Compound	Space group	Functional	Remark	Average DOS within approximately ±0.4 eV of the Fermi level [states/eV per atom]
K2AuCl4	P4/mmm, no. 123	optB88-vdW	doubtful: a missing or small moment may come from starting with too little spin, or none	0.332